formula & symmetry & functional & real part of the dielectric function at 633 nm & imaginary dielectric function ε$_{2}$(633 nm) \\
\hline
SrCuZn & P-6m2 & r2SCAN & -12 & 9.1 \\
Ba$_{4}$Mg$_{3}$Au & No. 123 & r2SCAN & -0.32 & 12 \\
Tb$_{2}$BiO$_{2}$ & No. 139 & r2SCAN & 0.46 & 0.45 \\
Sr2Pd4GaAs3 & P-4m2 & r2SCAN & -7.4 & 11 \\
Ba$_{8}$PdAu$_{4}$ & No. 166 & r2SCAN & -6.1 & 8.2 \\
NiRh7 & Fm-3m & r2SCAN & -36 & 29 \\
Sc2TaAg & P4/mmm & r2SCAN & -5.1 & 19 \\
Zr$_{5}$Ru$_{6}$In & No. 71 & r2SCAN & 10 & 23 \\
La$_{2}$RhPdP$_{2}$ & No. 187 & r2SCAN & 2.0 & 12 \\
Ca$_{2}$RhSn$_{2}$ & No. 12 & r2SCAN & -0.08 & 14 \\
BaAg4In2 & I4/mcm & r2SCAN & -1.8 & 13 \\
MgNi2Ge & P63/mmc & r2SCAN & -6.7 & 17 \\
CaSc$_{2}$Au$_{3}$ & No. 123 & r2SCAN & -4.2 & 6.0 \\
Mn2NiCuN & P4/mmm & r2SCAN & 8.0 & 15 \\
HfPt$_{12}$Sn$_{3}$ & No. 123 & r2SCAN & 20 & 38 \\
WRhIr$_{2}$ & No. 40 & r2SCAN & 20 & 35 \\
Sr$_{2}$AgGa$_{4}$Sn$_{3}$ & No. 115 & r2SCAN & -4.1 & 23 \\
Ti$_{4}$NiC$_{2}$ & No. 63 & r2SCAN & 2.9 & 14 \\
HfPd$_{8}$ & No. 139 & r2SCAN & -2.6 & 18 \\
MgIn$_{2}$Sn$_{6}$ & No. 12 & r2SCAN & 15 & 17 \\
Ta$_{4}$GaC$_{2}$S & No. 187 & r2SCAN & -7.6 & 18 \\
Mg2NiSn2 & I41/amd & r2SCAN & -11 & 13 \\
Ni4SiB & Pnma & r2SCAN & 1.9 & 18 \\
AgMnOTe & No. 129 & r2SCAN & 3.9 & 0.89 \\
Zr$_{2}$CrNiIr$_{2}$Al$_{2}$ & No. 115 & r2SCAN & 11 & 22 \\
TiTa$_{2}$Cr & No. 123 & r2SCAN & 1.7 & 22 \\
YSc$_{2}$Rh & No. 71 & r2SCAN & -2.4 & 16 \\
V2Ru & I4/mmm & r2SCAN & 12 & 36 \\
Sr$_{3}$Ga$_{3}$Ge$_{2}$ & No. 63 & r2SCAN & 6.6 & 18 \\
Ba$_{2}$RuPdGa$_{6}$ & No. 166 & r2SCAN & 4.3 & 15 \\
ScZrNi & No. 62 & r2SCAN & 2.9 & 18 \\
Ti3Nb2C4 & C2/m & r2SCAN & 7.3 & 22 \\